formula  space group  case  theory  remark  result
potassium silver sulfide K5AgS3  P-62m, No. 189  -  PW91  doubtful  hole effective mass (harmonic mean over directions) 4.514 m_0
cesium silver bismuth fluoride Cs2AgBiF6  Fm-3m, No. 225  -  PBEsol  -  hole effective mass (harmonic mean over directions) 0.805 m_0
ordered Cd0.25Mg0.75S0.625Se0.375  P3m1, No. 156  +3% isotropic strain within the (0001) plane  PBE+D3(BJ)  -  hole effective mass (harmonic mean over directions) 0.467 m_0
bismuth iron aluminum oxide Bi2FeAlO6  R3, No. 146  -  LDA  not the ground state; doubtful  hole effective mass (harmonic mean over directions) 4.946 m_0
zirconium tin sulfide ZrSnS4  P-3m1, No. 164  -  LDA (VWN)  -  hole effective mass (harmonic mean over directions) 0.718 m_0
Sn2HfSiO8  C2/m, No. 12  -  r2SCAN  -  hole effective mass (harmonic mean over directions) 1.691 m_0
ordered Cd0.8Hg0.2Te  R3m, No. 160  -  AM05  doubtful: the gap is so narrow that the bands may be inverted  hole effective mass (harmonic mean over directions) 0.071 m_0
Al2GaBAs4  Cm, No. 8  uniaxial [100] strain of +1.6%  r2SCAN  -  hole effective mass (harmonic mean over directions) 0.224 m_0; strain-induced change in total energy 2.190 meV/atom; applied uniaxial stress (σ > 0 for tension) 2.142 GPa
AlB4N5  Cm, No. 8  -  mBJ  doubtful  hole effective mass (harmonic mean over directions) 1.155 m_0
ordered W0.5Mo0.5Se1.5Te0.5  P3m1, No. 156  uniaxial [0001] strain of -0.8%  PBE+D3(BJ)  -  hole effective mass (harmonic mean over directions) 1.005 m_0; strain-induced change in total energy 0.345 meV/atom; applied uniaxial stress (σ > 0 for tension) -0.573 GPa
ordered Ba0.5Sr0.5TiO3  P4/mmm, No. 123  -  PBEsol  doubtful  hole effective mass (harmonic mean over directions) 1.132 m_0
P2FeGaO6  R3m, No. 160  -  PBEsol  -  hole effective mass (harmonic mean over directions) 2.310 m_0; highest spin magnetic moment among all atomic sites 3.949 μ_B
GeSiO4  I41md  -  PBE  -  hole effective mass (harmonic mean over directions) 1.321 m_0
potassium bismuth oxide KBiO2  R-3m, No. 166  external pressure of 7.5 GPa  BLYP  doubtful  hole effective mass (harmonic mean over directions) 2.196 m_0
lanthanum bismuth gallium oxide LaBiGa2O6  R32, No. 155  -  RPBE  -  hole effective mass (harmonic mean over directions) 1.621 m_0
HfSiO4  F-43m, No. 216  -  PBEsol  doubtful  hole effective mass (harmonic mean over directions) 1.926 m_0